Calculated properties

Compound & Space group & System & Theory & Result \\
\hline
Br6 K3 Mo1 & No. 225 & using the K3MoCl6 cell parameters & PBEsol & magnetic moment 0.30 Bohr magnetons per atom \\
Hf4SSe7 & P3m1 & +1% biaxial strain in the (0001) plane & LDA & volume 23.3 Å^3/atom \\
SnGe2Si3N8 & Pm & +2% uniaxial strain along [001] & PBE+D3(BJ) & calculated smallest valence-to-conduction band gap at the same k-point 2.517 eV \\
Nb2 Ru9 Ta1 & No. 123 & under uniaxial strain of -2.4% in the [110] direction & optB88-vdW & density of states N(E) averaged over approximately E_F ± 0.4 eV 1.095 states/eV per atom \\
β-ferrous sulfate & - & - & PBEsol & first-shell S bond distance (max.) 1.509 Å \\
Co1 In1 Ni2 Sb1 & No. 156 & - & MACE-MPA-0 (machine-learned potential) & formation energy from the elements -0.03 eV per atom \\
Cd2 Mg1 Se3 & No. 156 & under uniaxial strain of +1.5% in the [1-100] direction & PBEsol & orientationally averaged effective hole mass (harmonic average) 0.236 m_e; E_strain 0.792 meV per atom; uniaxial stress (+ tensile, − compressive) 0.674 GPa \\
As2 Ga2 In1 Sb1 & No. 8 & - & PET-OMat-S (machine-learned potential) & formation energy from the elements -0.23 eV per atom \\
rhombohedral nickel subsulfide & - & (11-20) in-plane biaxial strain of +3.6%, no out-of-plane cell relaxation & PBE & density of states N(E) averaged over approximately E_F ± 0.2 eV 0.486 states/eV per atom; E_strain 26.69 meV per atom; average in-plane stress (tensile positive) 8.255 GPa \\
rhombohedral CsGeBr3 & R3m & +1% biaxial strain in the (0001) plane & PET-OMAD-S (machine-learned potential) & volume 33.9 Å^3/atom \\
Mo1 Re1 S3 Se1 & No. 156 & biaxial ε_∥ = +2.4%, (0001) plane & PBE & maximum local spin moment 0.482 μB \\
BaSrHf2O6 & P4/mmm & P4/mmm order with 67% unlike pairs & PBE & calculated energy band gap 3.74 eV \\